Calculated properties

Task: estimate the LAK result for Ca6HfSe5S3 [Fmm2, no. 42] (remark: doubtful: it includes the strain energy of another functional's geometry).
Answer: formation energy referenced to the Fm-3m phases of Ca6HfS8 and Ca6HfSe8 11.75 meV/atom

Task: estimate the r²SCAN result for Ca6HfSe2S6 [Fm-3m, no. 225].
Answer: formation energy referenced to the Fm-3m phases of Ca6HfS8 and Ca6HfSe8 12.96 meV/atom, Voigt-Reuss-Hill Poisson ratio ν_VRH 0.223, polycrystalline longitudinal sound velocity 5.433 km/s, transverse sound velocity vt of the polycrystalline aggregate 3.245 km/s and Debye characteristic temperature from elastic data 365.3 K